Calculations on W3Se3S2Te (Cm) with LDA yield an orientationally averaged effective hole mass (harmonic average) of 0.832 m_0.
With PET-OMAD-S (machine-learned potential), we obtain for Ta3WS6 (R3) a bulk modulus B0 of 151 GPa.
Calculations on Ba2LaTaO6 (R-3) (under uniaxial strain of -0.75% in the [1-100] direction) with HSE (remark: doubtful: the cells may differ in a second way, such as a distortion that only some of them made, so their differences needn't come from the stated change) yield a theoretical band gap of 5.10 eV.
Calculations on epsilon-cobalt (P4132) ((110) plane strained biaxially by -3%) with PET-OMat-S (machine-learned potential) yield an energy difference ΔE with respect to the unstrained lattice of 20.02 meV per atom and a mean biaxial stress (tension positive) of -10.07 GPa.
Calculations on TiNi6Pb (P4/mmm) with GGA-PBEsol yield a heat of formation of -0.20 eV atom⁻¹.
With GGA-PBEsol, we obtain for Au5Cu3 (I4mm) (pressurized to 2 GPa) a cell volume per atom of 14.8 Å3/atom.
With MACE-MPA-0 (machine-learned potential), we obtain for Hf2V2C3 (C2/m) a Voigt–Reuss–Hill shear modulus of 131.3 GPa, a Young's modulus (Voigt–Reuss–Hill average) of 325.2 GPa, a polycrystalline Poisson's ratio ν (Hill average) of 0.239, a longitudinal wave velocity of the polycrystalline aggregate of 6.302 km/s, a speed of sound (shear waves, polycrystal) of 3.692 km/s and an elastic Debye temperature θD of 529.6 K.
With HSE, we obtain for Cs2GeCl5Br (I4mm) an effective mass of electrons of 0.65 m_0.